Simulation summary

compound, space group, case, method, remark, result
monoclinic barium bismuthate, C2/m, -, PBE+D3, -, density of states within about 0.4 eV of the Fermi energy 0.049 states/eV per atom
L10 CuNi, P4/mmm, -, LDA, doubtful, density of states within about 0.4 eV of the Fermi energy 1.066 states/eV per atom; ΔE_mix vs. Fm-3m Ni and Fm-3m Cu 43.24 meV/atom
monoclinic WIrRu2O8, P2/m, -, PBE, -, density of states within about 0.4 eV of the Fermi energy 0.615 states/eV per atom; energy relative to the composition-weighted average of WRu3O8 and WIr3O8 in their P2/m forms 0.463 meV/atom
CdO, Fm-3m, "Sb substituting for Cd, 1 in 16", LDA, -, density of states within about 0.4 eV of the Fermi energy 0.056 states/eV per atom
PdNiSi2, Pmn21, "neutral Si-on-Ni antisite, 32-atom cell", PBEsol, -, density of states within about 0.4 eV of the Fermi energy 0.347 states/eV per atom
orthorhombic Ir2NbVO8, Pmmm, -, r2SCAN, -, density of states within about 0.4 eV of the Fermi energy 0.367 states/eV per atom; spin polarization P close to the Fermi level 29.74 %; highest spin moment of any atom 0.867 Bohr magnetons
hexagonal Sr2Sc2CAs2, P-6m2, -, r2SCAN, -, density of states within about 0.4 eV of the Fermi energy 0.226 states/eV per atom
monoclinic Si5C2Ge3, Cm, "As atom occupying a Ge lattice site (site 2 of 3), 1 in 9", PBEsol, -, density of states within about 0.4 eV of the Fermi energy 0.136 states/eV per atom
cubic nickel, Fm-3m, "Mn on a lattice site, 1 in 27", PBEsol, -, density of states within about 0.4 eV of the Fermi energy 1.456 states/eV per atom; spin polarization P close to the Fermi level -55.59 %; total spin moment per cell 19.12 Bohr magnetons; highest spin moment of any atom 3.002 Bohr magnetons
monoclinic Ti2SiGe, C2/m, "neutral Ti antisite on the Ge site, 32-atom cell", r2SCAN, -, density of states within about 0.4 eV of the Fermi energy 0.625 states/eV per atom
cubic TiCo2Mn, Fm-3m, "neutral Ti vacancy defect, 32-atom cell", LDA, -, density of states within about 0.4 eV of the Fermi energy 0.730 states/eV per atom; spin polarization P close to the Fermi level 24.45 %; total spin moment per cell 35.94 Bohr magnetons; highest spin moment of any atom 2.692 Bohr magnetons
TiSnS4, P2/m, -, PBE+D3(BJ), -, density of states within about 0.4 eV of the Fermi energy 0.199 states/eV per atom
hexagonal HfZr5N6, P-6m2, "neutral Zr vacancy defect (site 1 of 3), 36-atom cell", PBE, -, density of states within about 0.4 eV of the Fermi energy 0.273 states/eV per atom
Ni2P, P-62m, -, LAK, -, density of states within about 0.4 eV of the Fermi energy 0.473 states/eV per atom
B2 RuAl, Pm-3m, "Au substituting for Ru, 1 in 16", r2SCAN, doubtful, density of states within about 0.4 eV of the Fermi energy 0.605 states/eV per atom
PtPd3Ge2Si2, Pm, -, LAK, -, density of states within about 0.4 eV of the Fermi energy 0.288 states/eV per atom
cubic NiTi2, Fm-3m, "neutral Ti antisite on the Ni site, 24-atom cell", LDA, -, density of states within about 0.4 eV of the Fermi energy 1.622 states/eV per atom
orthorhombic TiRuIr2O8, Pmmm, "Cl atom occupying an O lattice site (next to 2 Ir and 1 Ru), 1 in 16", PBE, "doubtful: the average over energy may be far from the value at the Fermi level itself, and can even change the other way", density of states within about 0.4 eV of the Fermi energy 0.522 states/eV per atom
ThAs, Fm-3m, -, PBEsol, -, density of states within about 0.4 eV of the Fermi energy 0.571 states/eV per atom
tetragonal Mn2Al2PbGe, P4mm, -, PBE, -, density of states within about 0.4 eV of the Fermi energy 0.510 states/eV per atom; spin polarization P close to the Fermi level -31.22 %; highest spin moment of any atom 2.105 Bohr magnetons
L12 PdNi3, -, -, vdW-DF, -, density of states within about 0.4 eV of the Fermi energy 1.537 states/eV per atom; spin polarization P close to the Fermi level -67.48 %; highest spin moment of any atom 0.696 Bohr magnetons
Hf2AuAl3, R-3m, "Zr substituting for Hf, 12.5% Zr", LDA, -, density of states within about 0.4 eV of the Fermi energy 0.634 states/eV per atom
rutile manganese dioxide, -, "neutral O vacancy defect, 24-atom cell", PBEsol, -, density of states within about 0.4 eV of the Fermi energy 0.317 states/eV per atom; spin polarization P close to the Fermi level -4.38 %; total spin moment per cell 0.166 Bohr magnetons; highest spin moment of any atom 2.599 Bohr magnetons
cubic Hf3ZrN4, Pm-3m, -, optB88-vdW, -, density of states within about 0.4 eV of the Fermi energy 0.309 states/eV per atom